Computed values

Formula, Symmetry, System, Method, Result, measured
wurtzite BeTe, -, -, PET-OMAD-S (machine-learned potential), shear modulus (VRH average) 40.43 GPa; Young's modulus (Voigt–Reuss–Hill average) 98.77 GPa; C11 117.5 GPa; C12 36.41 GPa; C13 21.99 GPa; C33 136.3 GPa, -
Ta3HfC4, Pm-3m, -, PET-MAD-S 1.6 (machine-learned potential), shear modulus (VRH average) 151.4 GPa; Young's modulus (Voigt–Reuss–Hill average) 378.3 GPa; C11 599.5 GPa; C12 77.85 GPa; C44 103.5 GPa; Poisson's ratio (Hill) 0.249, -
Co₂RuTa, P4/mmm, -, SevenNet-l3i5 (machine-learned potential), shear modulus (VRH average) 45.90 GPa; Young's modulus (Voigt–Reuss–Hill average) 128.8 GPa; C11 316.4 GPa; C12 251.8 GPa; C13 166.8 GPa; C33 245.8 GPa, -
zinc-blende CdSe, -, +1.6% equibiaxial strain in (001), PBEsol, shear modulus (VRH average) 15.49 GPa; Young's modulus (Voigt–Reuss–Hill average) 42.12 GPa; strain energy 1.818 meV per atom; average in-plane stress (σxx + σyy)/2 (tensile > 0) 0.686 GPa; Poisson's ratio (Hill) 0.360, "CdSe (F-43m): Young's modulus 53 GPa (film, on GaSb (211)B substrate, nanoindentation); unstrained CdSe (P63mc): shear modulus 15.3 GPa, Poisson's ratio 0.37"
B1 InN, -, -, PBEsol, shear modulus (VRH average) 104.8 GPa; Young's modulus (Voigt–Reuss–Hill average) 263.2 GPa; C11 287.9 GPa; C12 124.9 GPa; C44 124.1 GPa; Poisson's ratio (Hill) 0.255, -
AlBP₂, P3m1, +1% equibiaxial strain in (112̄0), PBEsol, shear modulus (VRH average) 71.45 GPa; Young's modulus (Voigt–Reuss–Hill average) 173.6 GPa; strain energy 2.650 meV per atom; average in-plane stress (σxx + σyy)/2 (tensile > 0) 2.680 GPa; Poisson's ratio (Hill) 0.215, -
L10 ZnPt, -, -, PET-MAD-S 1.6 (machine-learned potential), shear modulus (VRH average) 64.94 GPa; Young's modulus (Voigt–Reuss–Hill average) 173.8 GPa; C11 292.9 GPa; C12 103.3 GPa; C13 161.6 GPa; C33 188.8 GPa, -
AlGa3Sb4, P-43m, -, PET-OMAD-S (machine-learned potential), "shear modulus (VRH average) 27.01 GPa; Young's modulus (Voigt–Reuss–Hill average) 68.30 GPa; highest Gamma-point phonon wavenumber of the calculated cell 308.8 cm-1; energy of mixing ΔE_mix (reference states: GaSb and AlSb, both in space group F4̄3m) 2.857 meV per atom; Poisson's ratio (Hill) 0.265; empirical Vickers hardness estimate 4.078 GPa", -